Q: What does DFT-HSE06 give for Au on Zr's site in monoclinic ZrO2 in P21/c (charge +2, spin 1/2, about C1 symmetry, nucleus: Au with 6 O at 1.96 to 2.07 Å, part of the defect, 2.89 Å from the atom with the most spin) (remark: transition-metal guests' couplings missed their lab check)?
A: The ¹⁹⁷Au isotropic hyperfine coupling constant is -2.74 MHz and the b(¹⁹⁷Au) (A∥ = A_iso + 2b) is -0.10 MHz.

Task: estimate the DD-PBE0 on HSE06 geometries result for the Au_C defect in cubic diamond (C) (charge 0, spin 3/2, about Td symmetry, nucleus: Au with 4 C at 1.91 Å, part of the defect and with the most spin) (remark: transition-metal guests' couplings missed their lab check; the orbital term is left out, and may be large).
Answer: ¹⁹⁷Au isotropic hyperfine coupling constant -74.2 MHz and b(¹⁹⁷Au) (A∥ = A_iso + 2b) 0.00 MHz

Q: What does PBEsol on HSE06 geometries give for a substitutional Au impurity next to vanadium at an interstitial site in diamond cubic Si (charge 0, spin 1, about C3v symmetry, nucleus: Au with 4 Si at 2.34 to 2.44 Å and 1 V at 2.58 Å, part of the defect, 2.58 Å from the atom with the most spin) (remark: transition-metal guests' couplings missed their lab check)?
A: The ¹⁹⁷Au isotropic hyperfine coupling constant is -9.36 MHz and the b(¹⁹⁷Au) (A∥ = A_iso + 2b) is -0.89 MHz.